DFT results

formula; symmetry; method; splitting of the top two valence bands [eV]
HgMgCaF6; P42nm, No. 102; r2SCAN; 0.00
NbNa3S4; Fdd2, No. 43; r2SCAN; 0.00
Tl(H2S)(SH); P-1; r2SCAN+rVV10; 0.54
ZnMg2Se2S; Cmc21, No. 36; r2SCAN; 0.00